According to HSE06, Si hopping along O-Si⁴⁺-O in amorphous SiO2, model A (around 80: Si-O-Si 138° and 171°) has a ΔEf referenced to the same atom in the Si crystal of 3.78 eV, a site energy difference (final site minus initial site) of 0.281 eV and a migration energy of 0.596 eV.